First-principles data

When O-site N in monoclinic BaSn(PO₄)₂ (space group No. 12) (Wyckoff 8j, x = 0.02, y = 0.26, z = 0.31) is calculated with r²SCAN with HSE06 band edges, the zero-phonon energy for electron capture at a centre of charge 0 is 3.26 eV, the E_rel (e⁻ capture at q = 0) is 1.38 eV, the mean phonon energy ħω for electron capture at q = 0 is 78 meV, the lower-bound Huang-Rhys factor for capture of an electron by the defect with charge 0 is 17.7, the classical barrier for nonradiative electron capture in the 0 charge state is 0.64 eV and the peak photon energy emitted if electron capture by the 0 charge state is radiative is 1.89 eV.